Computed values

When P42/nmc ZrO2(101) on P63/mmc InSe(0001) is calculated with r2SCAN+rVV10, the ideal work of separation is 0.347 J/m^2, the shortest nearest-neighbour distance across the interface is 3.09 Å and the interface dipole potential is 0.309 eV.

When Fm-3m Al(100) on P4/mmm MnPt(001) is calculated with r2SCAN+rVV10, the ideal work of separation is 5.23 J/m^2, the shortest nearest-neighbour distance across the interface is 2.61 Å and the Φ(Al) − Φ(MnPt) is -0.866 eV.

We ran r2SCAN+rVV10 with HSE06 band edges on P63/mmc WS2(0001) on Fm-3m SnF3(111) and found that its valence band offset E_v(WS2) − E_v(SnF3) is 2.11 eV and its conduction band offset E_c(WS2) − E_c(SnF3) is -0.357 eV.

When CaSnF4 [P4/mmm] is calculated with G0W0 from r2SCAN (with r2SCAN's spin-orbit coupling added), the calculated G0W0+SOC direct band gap is 6.53 eV and the calculated E_g,dir − E_g (G0W0+SOC) is 0.68 eV.

When Mg4 O1 Se3 [Pmn2_1, No. 31] is calculated with r2SCAN meta-GGA, the magnetic moment per atom is 0.00 μB per atom.

When MAX-phase Zr2InN (0001)/hexagonal MoS2 (0001) is calculated with r2SCAN+rVV10 (remark: this method failed a lab check: work of separation), the ideal work of separation is 2.79 J/m^2.

When an Ir3Mg/a-ZrO2 gate stack is calculated with r2SCAN meta-GGA (remark: a learned potential made the glass), the Φ_m,vac (separated metal slab) is 3.63 eV and the work of separation W_sep without relaxation is 2.70 J/m^2.

We ran r2SCAN+rVV10 with HSE06 band edges on rhombohedral NaBiO3 (0001) deposited on hexagonal MoS2 (0001) and found that its valence band offset E_v(NaBiO3) − E_v(MoS2) is -1.58 eV and its conduction band offset E_c(NaBiO3) − E_c(MoS2) is -0.396 eV.

We ran r2SCAN+rVV10 on CsCl-type TbMg (100)/tetragonal Cu2ZnSnSe4 (100) (remark: this method failed a lab check: work of separation) and found that its ideal work of separation is 3.27 J/m^2.

We ran r2SCAN+rVV10 on Pm-3m Pd3Sn(111) on C2/m In2Ge2O7(110) and found that its shortest nearest-neighbour distance across the interface is 2.14 Å and its interface dipole potential is -0.620 eV.

When rhombohedral PdCoO2 (01-12)/cubic CdTe (100) is calculated with r2SCAN+rVV10 (remark: this method failed a lab check: work of separation), the ideal work of separation is 0.999 J/m^2.

When P4/mmm MnPt(101) on R-3 La4Ti3O12(0001) is calculated with r2SCAN+rVV10 (remark: this method failed a lab check: work of separation), the ideal work of separation is 1.42 J/m^2.